* RhIrZrMg (space group F4̄3m): r2SCAN density of states within about 0.2 eV of the Fermi level 0.210 states/eV per atom, mean Fermi velocity 4.567 10⁵ m/s, Drude plasma energy (mean over directions) 2.595 eV, resistivity times mean free path, ρλ (mean over directions) 40.55 10⁻¹⁶ Ω m²
* As₅P₃ (space group P3m1): N12 density of states within about 0.2 eV of the Fermi level 0.127 states/eV per atom